Q: What does DFT-r2SCAN give for the (001) facet of TiPd in Cmcm?
A: The surface energy is 2.0 J/m2.

Q: What does DFT-r2SCAN give for the (01-12) surface of Th2Ru3Os3B2 in R-3m?
A: The surface energy is 2.6 J/m2.

Task: estimate the DFT-r2SCAN result for the (111) surface of CoPdP in P4/nmm (no spin).
Answer: surface energy 1.5 J/m2

Task: estimate the DFT-r2SCAN result for the (113) facet of HfMoB<sub>2</sub> in Amm2.
Answer: surface energy 3.3 J/m2

Task: estimate the DFT-r2SCAN result for the (110) facet of ScTiNi<sub>2</sub> in Fm-3m (spin-restricted).
Answer: surface energy 1.4 J/m2

Task: estimate the DFT-r2SCAN result for the (013) surface of TiMoB2 in Amm2.
Answer: surface energy 3.6 J/m2

Q: What does DFT-r2SCAN give for the (100) facet of ZrCd<sub>2</sub>Tl in P4/mmm?
A: The surface energy is 1.3 J/m2.

Q: What does DFT-r2SCAN give for the (103) facet of HfIr<sub>2</sub>Sn<sub>2</sub>Sb in P-4m2?
A: The surface energy is 1.2 J/m2.

Q: What does DFT-r2SCAN give for the (110) surface of Sc2OsCu in Fm-3m?
A: The surface energy is 1.7 J/m2.

Task: estimate the DFT-r2SCAN result for the (001) facet of PaNiOs in Imma (spin-restricted).
Answer: surface energy 2.1 J/m2

Task: estimate the r²SCAN+rVV10 result for the (10-2) surface of Bi2OCl2F2 in P21/m.
Answer: surface energy 0.4 J/m2

Task: estimate the DFT-r2SCAN result for the (211) facet of Nb<sub>2</sub>Si in I4/mcm.
Answer: surface energy 2.5 J/m2

Task: estimate the DFT-r2SCAN result for the (100) facet of orthorhombic TiNiSi in Pnma (spin-restricted).
Answer: surface energy 2.8 J/m2

Q: What does DFT-r2SCAN give for the (100) facet of CsCl-type ruthenium monoaluminide?
A: The surface energy is 2.8 J/m2.

Q: What does DFT-r2SCAN give for the (131) facet of ScMgIn in Cmmm?
A: The surface energy is 1.0 J/m2.

Task: estimate the DFT-r2SCAN result for the (111) facet of Zr<sub>3</sub>Cd in Pm-3m.
Answer: surface energy 1.6 J/m2

Task: estimate the DFT-r2SCAN result for the (100) facet of ScRh<sub>3</sub>C in Pm-3m.
Answer: surface energy 1.9 J/m2

Task: estimate the DFT-r2SCAN result for the (10-10) facet of LuPtP in P-6m2.
Answer: surface energy 1.6 J/m2

Task: estimate the DFT-r2SCAN result for the (101) facet of YAu<sub>2</sub>Si<sub>2</sub> in I4/mmm.
Answer: surface energy 1.1 J/m2

Task: estimate the r²SCAN+rVV10 result for the (111) facet of ScOs<sub>2</sub>Sb in Fm-3m.
Answer: surface energy 2.4 J/m2